Calculations on Si-O bond breaking by F⁻(aq) in SiO2 modeled as a Si(OH)2F-OSiH3 cluster (no further explicit waters, etchant at 1 mol/L, associative path) with DLPNO-CCSD(T)/CBS//B3LYP-D4 plus ωB97M-V/SMD solvation (remark: this method missed its lab check; with so few waters the separated reactants lie too high, so the etchant seems too reactive) yield a Gibbs free energy of the reactant complex relative to the separated reactants at 25 °C of -50.8 kJ/mol, a G_rel of the 1st TS (forming Si–F bond, 25 °C, zero at separated reactants) of -30.9 kJ/mol, a free energy of the adduct intermediate relative to the isolated reactants at 25 °C of -82.3 kJ/mol, a ΔG of TS2 vs. separated reactants (Si–O cleavage, 25 °C) of -14.0 kJ/mol and a free energy of the product complex with respect to the isolated reactants at 25 °C of -47.5 kJ/mol.